AlInMn6Sn4Zr in P-6m2 was studied in BEEF-vdW (remark: doubtful: it includes the strain energy of another functional's geometry), where its enthalpy of mixing ΔH_mix from the P-6m2 end members ZrMn6AlSn5 and ZrMn6AlIn5 equals -6.677 meV atom⁻¹.